DFT results

crystal, case, method, remark, result
breakdown of CCHCHCH(O)CC already adsorbed on molybdenum (321) into CCHCHCHO* and C2*, -, harmonic transition-state theory on r2SCAN+rVV10//rev-vdW-DF2, "the same calculation in rev-vdW-DF2 missed its lab check on barriers; the barrier may be too low, as DFT didn't follow the whole path", "log10 k_fwd (s⁻¹) at 200 °C 9.1; log10 k_fwd (s⁻¹) at 300 °C 9.9; log10 k_fwd (s⁻¹) at 400 °C 10.5; log10 of the reverse rate constant in s⁻¹ at 300 °C, per site at unit coverages 2.0"
conversion of adsorbed CH3C(C)C(CH)CH3 and adsorbed oxygen into adsorbed CH3C(C)C(C)CH3 and adsorbed OH on Ru(0001), -, harmonic transition-state theory on RPBE//rev-vdW-DF2, -, "lg(kf/s⁻¹) at 200 °C, site-normalised, unit coverages -1.4; lg(kf/s⁻¹) at 300 °C, site-normalised, unit coverages 1.2; lg(kf/s⁻¹) at 400 °C, site-normalised, unit coverages 3.0; log10 of the reverse rate constant in s⁻¹ at 300 °C, per site at unit coverages 4.2"
breakdown of CHNH2 already adsorbed on rhodium (111) into NH2* and CH*, -, harmonic transition-state theory on optB88-vdW//rev-vdW-DF2, the same calculation in rev-vdW-DF2 missed its lab check on barriers, "log10 k_fwd (s⁻¹) at 200 °C 3.7; log10 k_fwd (s⁻¹) at 300 °C 5.4; log10 k_fwd (s⁻¹) at 400 °C 6.7; log10 of the reverse rate constant in s⁻¹ at 300 °C, per site at unit coverages 1.1"
H transfer from adsorbed cyclo[CH2CH2CH2CHCH] to the Si-terminated IrSi(011) surface (indexed with b < a < c) to form adsorbed cyclo[CH2CH2CHCHCH], -, harmonic transition-state theory on r2SCAN+rVV10//rev-vdW-DF2, the same calculation in rev-vdW-DF2 missed its lab check on barriers, "log10 k_fwd (s⁻¹) at 200 °C 7.0; log10 k_fwd (s⁻¹) at 300 °C 8.1; log10 k_fwd (s⁻¹) at 400 °C 8.9; log10 of the reverse rate constant in s⁻¹ at 300 °C, per site at unit coverages 3.0; log10 γ at 300 °C, γ = reaction probability per gas-surface collision 0.0"
CH2NC dissociation into CH2 and CN on the Si-terminated (011) surface of MnP-type RhSi (lattice axes b < a < c), -, harmonic transition-state theory on rev-vdW-DF2, this method missed its lab check on barriers, "log10 k_fwd (s⁻¹) at 200 °C -0.1; log10 k_fwd (s⁻¹) at 300 °C 2.5; log10 k_fwd (s⁻¹) at 400 °C 4.3; log10 of the reverse rate constant in s⁻¹ at 300 °C, per site at unit coverages 2.4"
surface reaction CH2C(N)CH2O_ads → CH2C(CH2)N_ads + O_ads on single-crystal Cu(111), -, harmonic transition-state theory on optB88-vdW//rev-vdW-DF2, the same calculation in rev-vdW-DF2 missed its lab check on barriers, "log10 k_fwd (s⁻¹) at 200 °C 1.8; log10 k_fwd (s⁻¹) at 300 °C 3.8; log10 k_fwd (s⁻¹) at 400 °C 5.2; log10 of the reverse rate constant in s⁻¹ at 300 °C, per site at unit coverages 7.8"
reaction NbH2(Cp)* → NbH2* + (Cp)* on Si-terminated NbSi2(10-12), -, harmonic transition-state theory on r2SCAN+rVV10//rev-vdW-DF2, "the same calculation in rev-vdW-DF2 missed its lab check on barriers; the surface itself rearranges; the path may rise further; only an estimate, as no saddle converged; further bonds break past the saddle", "log10 k_fwd (s⁻¹) at 200 °C -23.0; log10 k_fwd (s⁻¹) at 300 °C -16.8; log10 k_fwd (s⁻¹) at 400 °C -12.5; log10 of the reverse rate constant in s⁻¹ at 300 °C, per site at unit coverages -0.4"
reaction Al(hfac)I* → Al(hfac)* + I* on Al-terminated θ-CuAl2(001), hfac: hexafluoroacetylacetonate, harmonic transition-state theory on optB88-vdW//rev-vdW-DF2, the same calculation in rev-vdW-DF2 missed its lab check on barriers, "log10 k_fwd (s⁻¹) at 200 °C 5.3; log10 k_fwd (s⁻¹) at 300 °C 6.7; log10 k_fwd (s⁻¹) at 400 °C 7.7; log10 of the reverse rate constant in s⁻¹ at 300 °C, per site at unit coverages 12.8"
the reaction CH2CHO* → CH2CO* + H* on Ir(111), -, harmonic transition-state theory on rev-vdW-DF2, this method missed its lab check on barriers, "log10 k_fwd (s⁻¹) at 200 °C 12.0; log10 k_fwd (s⁻¹) at 300 °C 12.1; log10 k_fwd (s⁻¹) at 400 °C 12.2; log10 of the reverse rate constant in s⁻¹ at 300 °C, per site at unit coverages 8.2"
the reaction Al(CH3CH(CH2)CH3)(Cp)* → Al(CH3CH(CH2)CH3)* + (Cp)* on Al-terminated Al3Ta(110), -, harmonic transition-state theory on r2SCAN+rVV10//rev-vdW-DF2, the same calculation in rev-vdW-DF2 missed its lab check on barriers, "log10 k_fwd (s⁻¹) at 200 °C 6.3; log10 k_fwd (s⁻¹) at 300 °C 7.4; log10 k_fwd (s⁻¹) at 400 °C 8.2; log10 of the reverse rate constant in s⁻¹ at 300 °C, per site at unit coverages 7.9"
surface reaction CH3N(C)CH3_ads → CH3N(C)CH2_ads + H_ads on single-crystal Co(0001), -, harmonic transition-state theory on optB88-vdW//rev-vdW-DF2, the same calculation in rev-vdW-DF2 missed its lab check on barriers, "log10 k_fwd (s⁻¹) at 200 °C -0.6; log10 k_fwd (s⁻¹) at 300 °C 1.6; log10 k_fwd (s⁻¹) at 400 °C 3.1; log10 of the reverse rate constant in s⁻¹ at 300 °C, per site at unit coverages 6.8"
the reaction SiCl4* → SiCl3* + Cl* on Ni/Si-terminated NiSi(010) (axes b < a < c), -, harmonic transition-state theory on optB88-vdW//rev-vdW-DF2, the same calculation in rev-vdW-DF2 missed its lab check on barriers, "log10 k_fwd (s⁻¹) at 200 °C 7.0; log10 k_fwd (s⁻¹) at 300 °C 7.9; log10 k_fwd (s⁻¹) at 400 °C 8.6; log10 of the reverse rate constant in s⁻¹ at 300 °C, per site at unit coverages -2.7; log10 γ at 300 °C, γ = reaction probability per gas-surface collision -3.7"
Ti(CH3)Cl3(a) + H(a) → TiCl3(a) + CH4(a) on C54 TiSi2(111) (Si-terminated), -, harmonic transition-state theory on RPBE//rev-vdW-DF2, -, "lg(kf/s⁻¹) at 200 °C, site-normalised, unit coverages 2.1; lg(kf/s⁻¹) at 300 °C, site-normalised, unit coverages 4.0; lg(kf/s⁻¹) at 400 °C, site-normalised, unit coverages 5.4; log10 of the reverse rate constant in s⁻¹ at 300 °C, per site at unit coverages -6.2"
reaction ScBr* → Sc* + Br* on Al/Sc-terminated Al3Sc(111) precovered with 13.8 Al per nm², supercell area of 1.16 nm², harmonic transition-state theory on RPBE//rev-vdW-DF2, -, "log10 k_fwd (s⁻¹) at 200 °C -4.0; log10 k_fwd (s⁻¹) at 300 °C -1.2; log10 k_fwd (s⁻¹) at 400 °C 0.8; log10 of the reverse rate constant in s⁻¹ at 300 °C, per site at unit coverages 11.7"
the reaction MoO(NH3)* → Mo(NH3)* + O* on Mo/N-terminated β-Mo2N(001), -, harmonic transition-state theory on r2SCAN+rVV10//rev-vdW-DF2, the same calculation in rev-vdW-DF2 missed its lab check on barriers, "log10 k_fwd (s⁻¹) at 200 °C 0.4; log10 k_fwd (s⁻¹) at 300 °C 2.6; log10 k_fwd (s⁻¹) at 400 °C 4.2; log10 of the reverse rate constant in s⁻¹ at 300 °C, per site at unit coverages 9.3"